CaPd2As (Pnma, #62) by DFT-PBEsol -> Wulff-averaged surface energy 1.00 J m⁻², area fraction of the dominant facet family in the Wulff shape 24 %, equilibrium morphology flatness 1.08, particle elongation (Gibbs–Wulff construction) 1.15, sphericity Ψ of the equilibrium particle shape 0.96, E_form (5 nm NP) -0.688 eV per atom
Sc5S7 (C2/m, #12) by DFT-PBEsol -> Wulff-averaged surface energy 0.65 J m⁻², area fraction of the dominant facet family in the Wulff shape 46 %, equilibrium morphology flatness 1.14, particle elongation (Gibbs–Wulff construction) 1.04, sphericity Ψ of the equilibrium particle shape 0.88, E_form (5 nm NP) -1.873 eV per atom